Task: estimate the r2SCAN meta-GGA result for Ta4Cu3 in P6/mmm.
Answer: lightness in the CIE L*a*b* color space 78, CIELAB a* 1, color parameter b* -4 and chroma (C*_ab) 4

Q: What does r2SCAN+rVV10 shifted to the HSE06 gap give for Cs3KPo2O6 in P-3m1?
A: The direct absorption edge (α = 1 μm⁻¹) is 4.49 eV, the calculated offset of the absorption onset above the band gap is 0.18 eV, the direct absorption edge (α = 10 μm⁻¹) is 4.59 eV, the direct absorption coefficient at 589 nm is 0.00 per μm and the maximum theoretical PV efficiency for a 0.5-micrometer-thick absorber (direct absorption only) is 0.0 %.

Q: What does r2SCAN meta-GGA give for Y6AlS4 in Cmcm?
A: The elastic stiffness C11 is 132 GPa, the elastic stiffness C12 is 66.8 GPa, the elastic stiffness C13 is 49.1 GPa, the elastic stiffness C22 is 123 GPa, the elastic stiffness C23 is 58.1 GPa and the elastic stiffness C33 is 145 GPa.

Q: What does r2SCAN meta-GGA give for Hf2MnCo5B2 in P4/mbm?
A: The mean Bader atomic volume of hafnium is 12.0 Å³, the mean Bader atomic volume of manganese is 11.7 Å³, the mean Bader atomic volume of cobalt is 12.2 Å³ and the mean Bader atomic volume of boron is 8.3 Å³.

Q: What does r2SCAN meta-GGA give for CaRhSbO6 in P-31c?
A: The G is 43.5 GPa, the Young's modulus is 115 GPa, the Poisson's ratio is 0.33, the crystallographic density D_x is 5.10 g/cc, the bulk modulus B is 98.1 GPa and the universal anisotropy factor A_U is 1.5.

Task: estimate the r2SCAN + spin-orbit coupling result for Li(N2H4)(BH4) in Cc.
Answer: r2SCAN gap with SOC 6.51 eV

Q: What does r2SCAN meta-GGA give for CsAgPbF6 in P312?
A: The calculated min. direct gap (incl. SOC) is 1.58 eV.

Q: What does r2SCAN meta-GGA give for Ca4AuInN2 in Amm2 (remark: metallic, and in good metals electrons carry most of the heat)?
A: The K/G is 2.13, the longitudinal acoustic velocity is 4.21 km s⁻¹, the transverse speed of sound is 2.26 km s⁻¹, the mean sound speed is 2.53 km s⁻¹, the Debye temperature θ_D is 273 K and the glass limit of κ_lat is 0.64 W/mK.

Task: estimate the r2SCAN+rVV10 result for La4PtTe3 in Cmmm.
Answer: N(E_F) including spin-orbit coupling 0.66 per eV per atom

Task: estimate the r2SCAN meta-GGA result for Sc2FeAu in P4/mmm.
Answer: unscreened Drude plasma energy 5.62 eV, minimum unscreened plasma energy over polarizations 4.96 eV, lowest plasmon excitation energy 12.66 eV, negative of the ratio of the real to the imaginary part of the permittivity at 633 nm 0.13, total solar absorptance of an opaque surface 43 % and visible transmittance T_vis at a film thickness of 10 nm 34 %

Q: What does r2SCAN meta-GGA give for Mg2Ag9In in P4/mmm?
A: The formation enthalpy is -0.10 eV atom⁻¹.

Q: What does r2SCAN meta-GGA give for Y2GaP in Cmcm?
A: The DOS at the Fermi level is 0.41 per eV per atom.

Task: estimate the HSE06 hybrid DFT result for BiCd2O2(AsO4) in Cmc21.
Answer: calculated VBM–CBM gap 3.70 eV

Q: What does r2SCAN+rVV10 give for MgICl in C2/m?
A: The average electron effective mass is 0.54 m₀.

Q: What does HSE06 hybrid DFT give for Cs2RuF8 in C2/m?
A: The calculated VBM–CBM gap is 3.42 eV.

Q: What does r2SCAN+rVV10 give for C8H10Cl2O4Pb2 in P21/c?
A: The mean Bader atomic volume of lead is 21.2 Å³, the mean Bader atomic volume of hydrogen is 6.7 Å³, the mean Bader atomic volume of carbon is 7.0 Å³, the mean Bader atomic volume of oxygen is 14.5 Å³ and the mean Bader atomic volume of chlorine is 28.7 Å³.

Task: estimate the r2SCAN meta-GGA result for YZr3Rh4 in R-3m (remark: metallic, and in good metals electrons carry most of the heat).
Answer: K/G 2.78, longitudinal acoustic velocity 4.55 km s⁻¹, transverse speed of sound 2.24 km s⁻¹, mean sound speed 2.52 km s⁻¹, Debye temperature θ_D 282 K and glass limit of κ_lat 0.71 W/mK

Q: What does r2SCAN meta-GGA give for Ag2TiF7 in C2/c?
A: The formation enthalpy is -2.44 eV atom⁻¹.

Task: estimate the r2SCAN+rVV10 result for Sr8PtN4 in R-3m.
Answer: mean Bader atomic volume of strontium 26.6 Å³, mean Bader atomic volume of platinum 54.7 Å³ and mean Bader atomic volume of nitrogen 22.0 Å³

Task: estimate the r2SCAN meta-GGA result for BiMgIrO6 in P-31c.
Answer: net magnetic moment μ 0.00 μB/atom

Task: estimate the r2SCAN+U result for MgAm2VO6 in C2/m.
Answer: abs(C_Q) for V 5.99 MHz and highest ν_NQR(V) 1.22 MHz

Task: estimate the r2SCAN+rVV10 result for C4H10Cl2FeN2 in C2/c.
Answer: effective DOS N_v (T = 300 K) 6.2e+20 per cm³, splitting between the top valence band and the next same-spin band 0.09 eV and energy distance to the opposite-spin VBM 1.23 eV

Q: What does r2SCAN+rVV10 give for C15H13N3O2 in P-1?
A: The energy separation between the two highest valence bands is 0.09 eV.

Task: estimate the r2SCAN meta-GGA result for La3ScAl2O9 in P-3m1.
Answer: Al 3p orbital occupancy per atom 0.6, Al 3p-band center vs. VBM (occupied states) -3.68 eV, O 2p orbital occupancy per atom 5.0 and O 2p-band center vs. VBM (occupied states) -2.07 eV

Task: estimate the r2SCAN meta-GGA result for MnAu5Zn6 in Immm.
Answer: elastic stiffness C11 152 GPa, elastic stiffness C12 116 GPa, elastic stiffness C13 95.7 GPa, elastic stiffness C22 141 GPa, elastic stiffness C23 116 GPa and elastic stiffness C33 155 GPa

Q: What does r2SCAN meta-GGA give for Pt5AlSn in P4/mmm?
A: The reflectivity at 450 nm is 68 %, the reflectivity at 550 nm is 60 %, the reflectivity at 633 nm is 63 % and the reflectivity at 650 nm is 63 %.

Q: What does r2SCAN meta-GGA give for Lu2FeAl4Ge2 in I4/mmm?
A: The electric field gradient (EFG) V_zz at lutetium nuclei is -0.35 ×10²¹ V/m², the EFG asymmetry parameter η at the Lu site is 0.21, the abs(C_Q) for Lu is 29.2 MHz, the highest ν_NQR(Lu) is 6.22 MHz, the electric field gradient (EFG) V_zz at iron nuclei is 4.22 ×10²¹ V/m² and the EFG asymmetry parameter η at the Fe site is 0.05.

Q: What does r2SCAN+U shifted to the HSE06 gap give for TlBi2CrO6 in R3?
A: The calculated offset of the absorption onset above the band gap is 0.33 eV, the direct absorption edge (α = 10 μm⁻¹) is 3.47 eV, the direct absorption coefficient at 589 nm is 0.00 per μm and the maximum theoretical PV efficiency for a 0.5-micrometer-thick absorber (direct absorption only) is 10.5 %.

Task: estimate the r2SCAN meta-GGA result for Ag8Ga2Al3 in C2/m.
Answer: electric field gradient (EFG) V_zz at gallium nuclei -3.28 ×10²¹ V/m², EFG asymmetry parameter η at the Ga site 0.15, abs(C_Q) for Ga 13.5 MHz and highest ν_NQR(Ga) 6.80 MHz

Q: What does r2SCAN+U give for cubic quadruple perovskite SrMn7O12?
A: The Mn 3d orbital occupancy per atom is 4.9, the E_F-referenced center of mass of the occupied Mn 3d partial DOS is -4.60 eV, the O 2p orbital occupancy per atom is 5.1 and the E_F-referenced center of mass of the occupied O 2p partial DOS is -4.22 eV.

Task: estimate the r2SCAN+rVV10 result for Cs2Au3Sb4 in Fmmm.
Answer: DOS at the Fermi level 0.25 per eV per atom

Task: estimate the r2SCAN+rVV10 result for C14H28N2O8 in P-1.
Answer: elastic stiffness C44 8.4 GPa, elastic stiffness C55 10.6 GPa, elastic stiffness C66 16.1 GPa, elastic stiffness C14 -1.3 GPa, elastic stiffness C15 -1.2 GPa and elastic stiffness C16 8.6 GPa